With PBEsol, we obtain for ⅓ H + ⅓ P + ⅓ SH on Si(111) at +0.5% strain a grafting energy of -0.137 eV per site.
With LDA, we obtain for CN/3C-SiC(111) (Si face, ε = −0.5%) a grafting energy of 0.212 eV per site, an ionisation potential of 10.8 eV and a χ of 9.50 eV.
With PBEsol, we obtain for Si(111) terminated with 2/3 As and 1/3 H under +0.7% strain a grafting energy of -0.260 eV per site.
With LDA, we obtain for the Si-polar (111) surface of zinc-blende SiC at −3% applied strain with CN at two-thirds of the sites and arsenic at the rest a grafting energy of 0.525 eV per site, an ionisation potential of 9.61 eV and a χ of 8.52 eV.